## NbIr in Pmma, #51
PET-OMAD-S (machine-learned potential) results
ΔE_f: -0.51 eV/atom

## ordered AgGe2As2.5P0.5 in P1, #1
DFT (PBEsol) results
ΔE_f: 0.05 eV/atom

## Sr5SSe4 in I4/mmm
HSE06 hybrid DFT results
ΔE_f: -2.27 eV/atom

## La5As4S in I4/mmm, #139
DFT (PBEsol) results
ΔE_f: -1.69 eV/atom